PBEsol on rescaled r2SCAN geometries gives an unsupported (0001) film with a thickness of 1.04 nm, made of Pt2Al3 [P-3m1, #164] (10 atomic layers, both faces Al-terminated and cut 0.97 Å above the next Pt layer) a N(EF) of 0.221 states/(eV atom). PBEsol on rescaled r2SCAN geometries gives an unsupported (110) film with a thickness of 1.91 nm, made of ScAl [Pm-3m, #221] (8 atomic layers) a N(EF) of 0.537 states/(eV atom). DFT (r2SCAN) gives an unsupported (101) film with a thickness of 0.66 nm, made of Ru2Al3 [I4/mmm, #139] (11 atomic layers, both faces Al-terminated and cut 0.58 Å above the next Al layer) a N(EF) of 0.300 states/(eV atom). r2SCAN on PBEsol geometries predicts that a random distribution of Ir on the Cu sublattice of Cu [Fm-3m, #225] (12.0 per 100 lattice sites) has a N(EF) of 0.39 states/(eV atom). PBEsol on rescaled r2SCAN geometries predicts that an isolated [111] nanowire with a diameter of 2.41 nm, made of Al [Fm-3m, #225] (199 atoms per repeat) has a N(EF) of 0.400 states/(eV atom). r2SCAN on PBEsol geometries predicts that random vacancies on the Co sublattice of Co2Si [Pnma, #62] (12.0 per 100 lattice sites, or 18% of the Co sites, begun with parallel moments) (remark: any ferromagnetism of this host is weak, and may not be real; a cell changed shape, which a film might not allow; this functional tends to overestimate metals' moments) has a N(EF) of 0.59 states/(eV atom). r2SCAN on PBEsol geometries predicts that a random distribution of Ag on the Rh sublattice of Rh [Fm-3m, #225] (12.0 per 100 lattice sites) has a N(EF) of 1.3 states/(eV atom). DFT (r2SCAN) predicts that an isolated [10-10] nanowire with a diameter of 1.05 nm, made of Re [P6_3/mmc, #194] (28 atoms per repeat) (remark: magnetic here, unlike the bulk, perhaps spuriously; functionals differ widely on its moments) has a N(EF) of 0.834 states/(eV atom). RPBE on rescaled r2SCAN geometries gives an isolated [100] nanowire with a diameter of 1.15 nm, made of PtAl2 [Fm-3m, #225] (36 atoms per repeat, as Al24Pt12) (remark: partly reconstructed from the ideal cut) a N(EF) of 0.307 states/(eV atom). PBEsol on rescaled r2SCAN geometries gives a free-standing 1.49 nm thick (11-20) film of Al3Ir [P63/mmc] (7 atomic layers) a N(EF) of 0.201 states/(eV atom). PBEsol on rescaled r2SCAN geometries predicts that an unsupported (111) film with a thickness of 1.18 nm, made of Mo [Im-3m, #229] (13 atomic layers, with 5.8 H atoms/nm² adsorbed in an ordered layer on the top face) has a DOS at EF per conductor atom of 0.689 states/(eV atom). PBEsol on rescaled r2SCAN geometries predicts that an unsupported (100) film with a thickness of 0.18 nm, made of Mo3Si [Pm-3n, #223] (1 atomic layer, both faces Mo/Si-terminated) (remark: partly reconstructed from the ideal cut; functionals differ widely on its moments) has a N(EF) of 0.525 states/(eV atom). DFT (r2SCAN) predicts that an unsupported (100) film with a thickness of 0.44 nm, made of TaN [Fm-3m, #225] (2 atomic layers) has a N(EF) of 0.524 states/(eV atom). PBEsol on rescaled r2SCAN geometries predicts that an isolated [001] nanowire with a diameter of 0.93 nm, made of PdSi [Pnma, #62] (28 atoms per repeat, as Pd14Si14) (remark: partly reconstructed from the ideal cut) has a N(EF) of 0.221 states/(eV atom). DFT (r2SCAN) predicts that a free-standing 1.13 nm thick (112) film of NbAs [I41md] (10 atomic layers, unlike faces with the top one Nb-terminated, with 3.2 H atoms/nm² adsorbed in an ordered layer on the top face) (remark: magnetic here, unlike the bulk, perhaps spuriously; functionals differ widely on its moments) has a DOS at EF per conductor atom of 0.184 states/(eV atom). RPBE on rescaled r2SCAN geometries predicts that an isolated [2-1-10] nanowire with a diameter of 0.96 nm, made of Pd2Si [P-62m, #189] (33 atoms per repeat, as Pd22Si11) (remark: partly reconstructed from the ideal cut) has a N(EF) of 0.865 states/(eV atom).